Simulation summary

When a SnS (100) [Pnma]/Zn3P2 (101) [P42/nmc] junction is calculated with r²SCAN+rVV10 with HSE06 band edges, the VBO (film − the substrate) is -0.958 eV and the CBO (film − the substrate) is -0.901 eV.
We ran r²SCAN+rVV10 on an Al (100) [Fm-3m]/ZnAl2Se4 (001) [I-4] stack, coincidence cell 2 (remark: this method failed a lab check: work of separation) and found that its work of separation W_sep is 0.659 J/m^2.
We ran r²SCAN+rVV10 on a NbN (100) [Fm-3m]/Sr2Ge (100) [Pnma] stack and found that its shortest distance across the interface is 2.50 angstrom and its potential step due to the interface dipole is 0.849 eV.
We ran r²SCAN+rVV10 on Aurivillius-phase SrBi2Ta2O9 (Cmc21) (partner: Ag(001), face: (1 1 0)) and found that its work of adhesion to Ag(001) (r2SCAN+rVV10) is 0.62 J/m^2.
We ran r²SCAN+rVV10 on the MgCl2/PdSe2 vdW heterojunction and found that its interface binding energy is 9.97 meV/Å^2, its interlayer distance is 3.42 angstrom and its interface dipole barrier is -0.102 eV.
When a TmMg (110) [Pm-3m]/Bi2GeTe4 (0001) [R-3m] Schottky contact is calculated with r²SCAN+rVV10 with HSE06 band edges (remark: this method failed a lab check: a barrier's change between two metals on one substrate; 4f levels left out), the Schottky barrier to the valence band is 0.914 eV.
We ran r²SCAN+rVV10 on a Li (100) [Im-3m]/HfB12 (100) [Fm-3m] stack and found that its work of separation W_sep is 3.11 J/m^2, its shortest distance across the interface is 1.97 angstrom and its contact potential Vc is -1.69 eV.
When I-42d AgInSe2(101) on R-3m GeSb2Te4(0001) is calculated with r²SCAN+rVV10 with HSE06 band edges, the VBO (film − the substrate) is -0.931 eV and the CBO (film − the substrate) is -0.276 eV.
We ran r²SCAN+rVV10 with HSE06 band edges on Fm-3m TbAs(100) on P63/mmc InGaO3(11-20) (remark: this method failed a lab check: a barrier's change between two metals on one substrate; 4f levels left out) and found that its Schottky barrier to the conduction band is 0.0738 eV and its Schottky barrier to the valence band is 3.22 eV.
We ran r²SCAN+rVV10 with HSE06 band edges on an AgScO2 (0001) [R-3m]/BN (110) [F-43m] junction and found that its VBO (film − the substrate) is 2.52 eV and its CBO (film − the substrate) is 0.253 eV.
We ran r²SCAN+rVV10 on a FeSe2 (001) [Pnnm]/Sr3V2O8 (01-12) [R-3m] stack, coincidence cell 2 and found that its work of separation W_sep is 0.953 J/m^2, its shortest distance across the interface is 1.95 angstrom and its potential step due to the interface dipole is 1.62 eV.
We ran r²SCAN+rVV10 with HSE06 band edges on a SiC (110) [F-43m]/TiNiSn (110) [F-43m] junction and found that its VBO (film − the substrate) is -0.645 eV and its CBO (film − the substrate) is 0.983 eV.
We ran r²SCAN+rVV10 on a Ga2O3 (01-12) [R-3c]/GaN (11-20) [P63mc] stack and found that its work of separation W_sep is 3.06 J/m^2, its shortest distance across the interface is 1.90 angstrom and its potential step due to the interface dipole is -0.145 eV.
When the Nb (110)/orthorhombic perovskite-type LaScO3 (100) interface is calculated with r²SCAN+rVV10 with HSE06 band edges, the Schottky barrier to the conduction band is 1.33 eV.
When Cd(0001) on Na2O(111) (antifluorite structure) is calculated with r²SCAN+rVV10 with HSE06 band edges, the Schottky barrier to the conduction band is 1.77 eV.
We ran r²SCAN+rVV10 on a Sc3InN (100) [Pm-3m]/TlAlF4 (001) [P4/mmm] stack and found that its shortest distance across the interface is 3.09 angstrom and its potential step due to the interface dipole is 0.367 eV.